DFT results

Ga3PAsSb (P3m1)
functional: PET-OMAD-S (machine-learned potential)
bulk modulus B: 61 GPa

ordered In0.5Al0.5Sb (R3m)
functional: r2SCAN meta-GGA
V/N: 32.2 A^3/atom

NaInSe2 (R-3m)
functional: HSE06 hybrid DFT
calculated direct band gap: 2.143 eV

HfO2 (P4_2/nmc)
functional: GGA-PBE
unit cell dimension a: 3.603 angstrom
lattice constant c: 5.240 angstrom
density: 10.28 g/cm^3
avg. NN distance rNN: 2.074 angstrom
experimental value: HfO2 (tetragonal, P42/nmc): density 10.01 g/cm³ (high-temperature phase)